- Y5CuIn4 (space group P4/mmm, no. 123): r²SCAN (remark: metallic, and in good metals electrons carry most of the heat) bulk over shear modulus 2.08, longitudinal sound speed 4.08 km/s, transverse sound speed 2.21 km/s, mean sound speed 2.46 km/s, Debye temperature 250 K, minimum lattice thermal conductivity 0.55 W/(m K)
- Nb4Cr3Ru (space group Pmmm, no. 47): r²SCAN absorption of a small sphere in water (400 to 700 nm) 8.0 μm²/μm³, absorption of a small sphere in water (700 to 1350 nm) 4.1 μm²/μm³
- Ba10CuZn4W5O30 (space group C2/m, no. 12): r²SCAN energy above hull 6 meV/atom, cohesive energy 5.76 eV/atom, density 7.67 g/cm³, formation energy with spin-orbit coupling -2.655 eV/atom
- CuGaI2Br2 (space group C2): r²SCAN+rVV10 nearest neighbours (Ga–Br) 2.37 Å, nearest neighbours (Cu–Br) 2.46 Å, nearest neighbours (Ga–I) 2.55 Å